Calculated properties

Task: estimate the r²SCAN result for FeIr2Ga in Fm-3m (at 6 GPa) (remark: doubtful).
Answer: θ_D^el 332.9 K

Task: estimate the r²SCAN result for B1 chromium monocarbide (remark: doubtful).
Answer: volume per atom 8.9 A^3/atom